Calculated properties

CdZnSi2As4 (I-4), electrons by HSE06 + SOC => (PF/τ)_max (300 K) 15 ×10¹⁰ W/(m K² s), (PF/τ)_max (600 K) 53 ×10¹⁰ W/(m K² s), (PF/τ)_max (900 K) 97 ×10¹⁰ W/(m K² s)